Calculated properties

Task: estimate the LDA result for Bi₂Li₄NbO₁₂Sb (Imm2, No. 44) (remark: doubtful: it includes the strain energy of another functional's geometry).
Answer: ΔH_mix relative to Li₂BiNbO₆ (Amm2) and Li₂BiSbO₆ (Amm2) 1.319 meV per atom